First-principles data

1. K₂PaNbO₆ (P4mm): r2SCAN meta-GGA VB1–VB2 splitting 0.21 eV